DFT results

fluorinated β-Ga2O3(010), with 11.6 F per nm², ligand transfer F* + B(CH3)3 → CH3* + BF(CH3)2, which hands CH3 to a top Ga atom (originally bonded to 3 F and 2 O), 1.37 nm² cell by r2SCAN+rVV10 (remark: the surface is metastable, as it has a lower form) → transition-state Bader charge of the reacting F atom -0.81 e, transition-state Bader charge of the reacting B atom 2.07 e, transition-state Bader charge of the reacting C atom -0.70 e
5-coordinate surface site on α-AlF₃(01-12), ligand transfer F* + AlH(CH3)2 → H* + AlF(CH3)2, which hands H to a top Al atom (originally bonded to 5 F), periodic surface cell, 1.92 nm² in area by r2SCAN+rVV10 (remark: the saddle may be that of another motion) → transition-state Bader charge of the reacting F atom -0.87 e, transition-state Bader charge of the reacting H atom -0.77 e